tetragonal BVO4 (I-4) was studied in SCAN, where its formation energy from the elements equals -2.56 eV per atom.

trigonal Hf2Ti3N4 (P-3m1) was studied in OFR2, where its formation energy from the elements equals -1.80 eV per atom.

Within DFT-PBEsol, tetragonal sodium bromide (P42/mnm) is found to have a formation energy from the elements of -1.58 eV per atom. Experimentally, NaBr (Fm-3m) has a formation enthalpy of -360.19 kJ/mol (298 K).

tetragonal CuBiO4 (I-4) was studied in LAK (remark: doubtful: it includes the strain energy of another functional's geometry), where its formation energy from the elements equals -0.57 eV per atom.